{"compound": "Ba-Pt-Ga compound Ba2PtGa", "space_group": "R3m", "system": "(11-20) face, thickness t = 4.5 Å", "method": "HISS", "DOS within ~0.2 eV of EF [states/eV per atom]": 0.572}
{"compound": "Ti-Nb-Ru-Al compound Ti3Nb2Ru6Al", "space_group": "Pmm2", "system": "neutral aluminum-on-niobium antisite defect (site 2 of 2), pure-element reservoirs, 24-atom supercell", "method": "LAK", "remark": "doubtful: it includes the strain energy of another functional's geometry", "ΔEf [eV]": -1.78}